| Crystal | Space group | System | Theory | Remark | Result |
|---|---|---|---|---|---|
| commensurately grown Si0.75Ge0.25 on the (001) surface of silicon | - | Ge atom (bonded to 4 Si at 2.39 to 2.40 Å; 3.8 Å from the defect's centre; 6.2 Å into the Si0.75Ge0.25 from the other interface) at a Ge vacancy (charge 0; 7.6 Å into the Si0.75Ge0.25 from the interface) in a stack | HSE06 ΔSCF | atoms' shifts narrowly missed their lab check; one small model of the interface | Ge 2p binding energy shift with respect to the same atom without the defect -0.10 eV |
| alpha-Ge | - | indium–fluorine complex (In_Ge–F_i), at the measured lattice, charge 0, atom: Ge with 1 F at 1.85 Å and 3 Ge at 2.42 to 2.43 Å, 1.8 Å from the defect | PBEsol ΔSCF on r2SCAN geometries | such values missed their lab check; one k-point can split like atoms by about 0.3 eV | Ge 2p core-level binding energy shift from the defect-free crystal 0.56 eV |
| commensurately grown Si0.5Ge0.5 on the (001) surface of silicon | - | Ge atom (bonded to 4 Si at 2.39 to 2.40 Å; 3.8 Å from the defect's centre; 0.7 Å into the Si0.5Ge0.5 from the interface) at a Si vacancy (charge -1; spin moment 1 μB; 3.5 Å into the Si0.5Ge0.5 from the interface) in a stack | PBEsol ΔSCF on HSE06 geometries | atoms' shifts narrowly missed their lab check; one small model of the interface; the mean of any spin-split line | Ge 2p binding energy shift referenced to the average in the interior of defect-free Si0.5Ge0.5 -0.35 eV |
| GeO2 film on the Ge(001) substrate | - | Ge atom (bonded to 2 O at 1.76 to 1.98 Å and 2 Ge at 2.42 to 2.45 Å; 2.4 Å from the defect's centre; 1.0 Å into the Ge from the interface) at interstitial H (charge +1; 1.0 Å into the amorphous GeO2 from the interface) in a stack | HSE06 ΔSCF | atoms' shifts narrowly missed their lab check; one small model of the interface | binding-energy shift of the Ge 2p photoemission line from its mean position in the defect-free Ge interior 1.58 eV |
| w-AlN | - | carbon–germanium complex (CN–GeAl), charge -2, atom: Ge with 1 C at 1.96 Å and 2 N at 2.06 Å, part of the defect | r2SCAN ΔSCF | such values missed their lab check | Ge 2p core-level binding energy shift relative to substitutional Ge on the Al site in charge state +1 -3.78 eV; initial-state term of ΔE_B(Ge 2p) (reference: Ge on the Al site, defect charge +1) -3.39 eV; final-state component of the Ge 2p CLS (vs. Ge_Al with q = +1) -0.39 eV |
| alpha-quartz GeO2 | P3121 | vacancy–vacancy complex (VO–VO), charge +2, atom: Ge with 2 O at 1.80 to 1.83 Å, 1.3 Å from the defect | PBEsol ΔSCF on r2SCAN geometries | such values missed their lab check; an unsure alignment | Ge 2p core-level binding energy shift from the defect-free crystal 0.14 eV |
| hexagonal La2O3 | P-3m1 | Ge on La's site next to Ge on La's site, charge -2, on the O site with 4 La at 2.37 to 2.45 Å, atom: Ge with 3 O at 1.83 to 2.10 Å, part of the defect | PBEsol ΔSCF on r2SCAN geometries | such values missed their lab check | Ge 2p core-level binding energy shift relative to substitutional Ge on the La site in charge state +1 -1.41 eV |